Calculated properties

HSE06 run on Pb7S3Se4 (space group C2/m), (110) surface, 8.3 Å film finished: calculated direct band gap = 1.621 eV